{"formula": "VIr3 (110) (Pm-3m) on an AlSb (110) (F-43m) substrate", "xc": "r2SCAN+rVV10", "closest atomic contact across the interface [Å]": 2.44, "dipole potential step across the interface [eV]": 0.167}
{"formula": "Hf6Zn6N", "sg": "Fd-3m", "case": "(100) surface", "xc": "r²SCAN", "electron work function [eV]": 4.25}